Calculated properties

hydrogenated amorphous silicon carbide (SiC:H) with 42% H (modelled as Si40C44H60), reaction Si-H + CH3OH → Si-OCH3 + H2 of one molecule with one Si-H bond, at one 1.49 Å bond picked as typical, with the attacked Si bonded to 1 H and 3 C, and the leaving H to 1 Si by r2SCAN on r2SCAN+rVV10 geometries (remark: not checked against measurements; the glass is a bond-switching model) => energy of the molecule beside the bond before it reacts (relative to the free gas and the empty glass) 0.98 eV